Simulation summary

Formula & Case & Theory & Remark & Result \\
\hline
amorphous indium gallium zinc oxide with an atomic ratio of In:Ga:Zn = 5:1:3 & In atom (bonded to 5 O; 2.89 Å from the defect) at interstitial H (charge +1; as a hydroxyl; nearest metals Zn at 2.3 Å, In at 2.6 Å, In at 2.7 Å, In at 2.8 Å and In at 2.9 Å) & LAK on r²SCAN geometries & such values missed their lab check, which had only other elements; a learned potential made the glass & quadrupole coupling C_Q of ¹¹⁵In -189 MHz \\
amorphous In-Ga-Zn oxide (In:Ga:Zn = 3:2:1) & In atom (with a share of the trapped electrons; neighbours O at 2.04, 2.21, 2.39 and 2.39 Å; H at 1.89 Å; nearest metal Ga at 2.68 Å; 1.74 Å from the defect) at an O vacancy holding one H (charge -1; as H on metal; the missing O was bonded to 3 In and 1 Ga; nearest metals Ga at 1.6 Å, In at 1.7 Å, In at 2.3 Å, In at 2.5 Å and Ga at 3.7 Å) & HSE06 on r²SCAN geometries & such values missed their lab check, which had only other elements; a learned potential made the glass; it may ionize in a larger cell; metals trap two of the electrons, and in HSE06 such forms are almost never as stable as charge +1; the sign means little, as η is near 1 & quadrupole coupling C_Q of ¹¹⁵In 236 MHz; field-gradient asymmetry η 0.94 \\
amorphous In-Ga-Zn oxide (In:Ga:Zn = 3:1:2) & In atom (bonded to 5 O at 2.02 to 2.23 Å), defect-free, quenched sample 3 & HSE06 on r²SCAN geometries & such values missed their lab check, which had only other elements; a learned potential made the glass & quadrupole coupling C_Q of ¹¹⁵In -204 MHz \\
amorphous InGaZnO4 of low density (5.53 g/cm³) & In atom (bonded to 5 O; 3.70 Å from the defect) at interstitial H (charge -1; as H on metal; nearest metals Zn at 1.6 Å, Zn at 1.7 Å, Zn at 2.9 Å, Zn at 3.1 Å and In at 3.3 Å) & LAK on r²SCAN geometries & such values missed their lab check, which had only other elements; a learned potential made the glass; usually not the lowest form at this charge & quadrupole coupling C_Q of ¹¹⁵In 279 MHz \\
amorphous indium gallium zinc oxide with an atomic ratio of In:Ga:Zn = 5:1:6 & In atom (bonded to 5 O; 3.77 Å from the defect) at interstitial H (charge -1; as a hydroxyl; nearest metals In at 2.5 Å, In at 2.6 Å, Zn at 2.6 Å, Zn at 2.7 Å and In at 2.9 Å) & LAK on r²SCAN geometries & such values missed their lab check, which had only other elements; a learned potential made the glass; it may ionize in a larger cell; metals trap two of the electrons, and in HSE06 such forms are almost never as stable as charge +1; includes a lasting rearrangement of the glass & quadrupole coupling C_Q of ¹¹⁵In 263 MHz \\
amorphous indium gallium zinc oxide with an atomic ratio of In:Ga:Zn = 10:1:1 & In atom (bonded to 5 O at 2.05 to 2.27 Å), pristine structure from quench run 1 & HSE06 on r²SCAN geometries & such values missed their lab check, which had only other elements; a learned potential made the glass; the sign means little, as η is near 1 & quadrupole coupling C_Q of ¹¹⁵In -192 MHz \\
amorphous indium gallium zinc oxide with an atomic ratio of In:Ga:Zn = 2:1:1 & In atom (bonded to 6 O; 2.99 Å from the defect) at interstitial H (charge +1; as a hydroxyl; nearest metals In at 2.4 Å, In at 2.5 Å, Ga at 2.6 Å, In at 2.8 Å and In at 3.0 Å) & HSE06 on r²SCAN geometries & such values missed their lab check, which had only other elements; a learned potential made the glass & quadrupole coupling C_Q of ¹¹⁵In -186 MHz \\
indium gallium oxide (amorphous, 1 In per 1 Ga) & In atom (bonded to 6 O; to 5 O without the defect; 3.82 Å from the defect) at interstitial H (charge -1; as H on metal; nearest metals In at 1.9 Å, In at 2.0 Å, Ga at 2.6 Å, In at 2.9 Å and Ga at 3.4 Å) & LAK on r²SCAN geometries & such values missed their lab check, which had only other elements; a learned potential made the glass; usually not the lowest form at this charge; includes a lasting rearrangement of the glass & quadrupole coupling C_Q of ¹¹⁵In -291 MHz \\
amorphous indium gallium zinc oxide with an atomic ratio of In:Ga:Zn = 4:2:3 & In atom (bonded to 6 O at 2.03 to 2.33 Å), pristine structure from quench run 4 & r²SCAN with semicore states & such values missed their lab check, which had only other elements; a learned potential made the glass & quadrupole coupling C_Q of ¹¹⁵In 279 MHz \\
amorphous indium gallium zinc oxide with an atomic ratio of In:Ga:Zn = 4:1:1 & In atom (bonded to 6 O at 2.07 to 2.55 Å), pristine structure from quench run 4 & r²SCAN with semicore states & such values missed their lab check, which had only other elements; a learned potential made the glass & quadrupole coupling C_Q of ¹¹⁵In -197 MHz \\
amorphous In2O3 & In atom (bonded to 6 O at 2.10 to 2.30 Å) (the higher in coupling of 2 such), defect-free, quenched sample 1 & LAK on r²SCAN geometries & such values missed their lab check, which had only other elements; a learned potential made the glass & quadrupole coupling C_Q of ¹¹⁵In 178 MHz \\
amorphous In-Zn oxide (In:Zn = 2:1) & In atom (bonded to 5 O; to 6 O without the defect; 3.90 Å from the defect) at interstitial H (charge -1; as a hydroxyl; nearest metals In at 2.6 Å, Zn at 2.7 Å, In at 2.7 Å, In at 2.7 Å and Zn at 2.8 Å) & HSE06 on r²SCAN geometries & such values missed their lab check, which had only other elements; a learned potential made the glass; it may ionize in a larger cell; metals trap two of the electrons, and in HSE06 such forms are almost never as stable as charge +1; the sign means little, as η is near 1 & quadrupole coupling C_Q of ¹¹⁵In 224 MHz \\
indium gallium oxide (amorphous, 3 In per 1 Ga) & In atom (bonded to 6 O at 2.12 to 2.45 Å), pristine structure from quench run 2 & DFT-r2SCAN & such values missed their lab check, which had only other elements; a learned potential made the glass & quadrupole coupling C_Q of ¹¹⁵In -150 MHz; field-gradient asymmetry η 0.48 \\
amorphous In-Ga-Zn oxide (In:Ga:Zn = 2:1:2) & In atom (with a share of the trapped electrons; neighbours O at 2.10, 2.14, 2.16 and 2.47 Å; nearest metal Ga at 2.65 Å; 2.58 Å from the defect) at interstitial H (charge -1; as a hydroxyl; nearest metals Zn at 2.3 Å, In at 2.5 Å, Zn at 2.5 Å, In at 2.6 Å and Ga at 2.7 Å) & HSE06 on r²SCAN geometries & such values missed their lab check, which had only other elements; a learned potential made the glass; it may ionize in a larger cell; metals trap two of the electrons, and in HSE06 such forms are almost never as stable as charge +1; includes a lasting rearrangement of the glass & quadrupole coupling C_Q of ¹¹⁵In -338 MHz; field-gradient asymmetry η 0.76 \\
amorphous indium gallium zinc oxide with an atomic ratio of In:Ga:Zn = 2:3:1 & In atom (bonded to 5 O; 2.93 Å from the defect) at interstitial H (charge +1; as a hydroxyl; nearest metals In at 2.7 Å, In at 2.8 Å, In at 2.9 Å, In at 2.9 Å and In at 3.0 Å) & LAK on r²SCAN geometries & such values missed their lab check, which had only other elements; a learned potential made the glass; the sign means little, as η is near 1 & quadrupole coupling C_Q of ¹¹⁵In -67 MHz \\
amorphous In-Ga-Zn oxide (In:Ga:Zn = 2:2:1) & In atom (bonded to 5 O at 2.02 to 2.46 Å), defect-free, quenched sample 5 & r²SCAN with semicore states & such values missed their lab check, which had only other elements; a learned potential made the glass; the sign means little, as η is near 1 & quadrupole coupling C_Q of ¹¹⁵In -220 MHz \\